RhCo₂Al₃ (P-3m1) by GGA-PBE => ρλ along the c-axis 17.21 10⁻¹⁶ Ω m²
Zr2HfC3 (I4/mmm), on the lattice of Zr2TaC3 by GGA-PBE => ρλ along the c-axis 31.75 10⁻¹⁶ Ω m²
LaCu₂Si₂ (I4/mmm) by GGA-PBE => ρλ along the c-axis 14.33 10⁻¹⁶ Ω m²
HfZrTiN₃ (I4mm) by GGA-PBEsol => ρλ along the c-axis 16.40 10⁻¹⁶ Ω m²
alpha-Zr (P63/mmc) by AM05 => ρλ along the c-axis 9.420 10⁻¹⁶ Ω m²
AgNiAl3 (R3m) by GGA-PBE => ρλ along the c-axis 9.040 10⁻¹⁶ Ω m²
rhombohedral bismuth (R-3m), at 4.5 GPa by PW91 (remark: doubtful) => ρλ along the c-axis 103.7 10⁻¹⁶ Ω m²
TaWMoP₃ (P3m1) by GGA-PBEsol => ρλ along the c-axis 10.88 10⁻¹⁶ Ω m²
hexagonal hafnium diboride, at 8 GPa by GGA-PBEsol => ρλ along the c-axis 22.86 10⁻¹⁶ Ω m²
Zr2HfCN2 (I4/mmm), on the lattice of Ti2HfCN2 by GGA-PBEsol => ρλ along the c-axis 9.131 10⁻¹⁶ Ω m²
LiMg (P4/mmm), on the lattice of LiBi by GGA-PBE => ρλ along the c-axis 11.58 10⁻¹⁶ Ω m²
Ru (ruthenium) by GGA-PBE => ρλ along the c-axis 3.791 10⁻¹⁶ Ω m²
Be (beryllium) (P6₃/mmc) by LDA => ρλ along the c-axis 25.34 10⁻¹⁶ Ω m²
SrFe2As2 (I4/mmm) by GGA-PBEsol => ρλ along the c-axis 19.22 10⁻¹⁶ Ω m²
A7 antimony by GGA-PBE (remark: doubtful: the k-mesh, or the interpolation on it, may be too coarse) => ρλ along the c-axis 96.35 10⁻¹⁶ Ω m²
ReMoS2Te2 (P3m1) by PBE+D3(BJ) => ρλ along the c-axis 336.5 10⁻¹⁶ Ω m²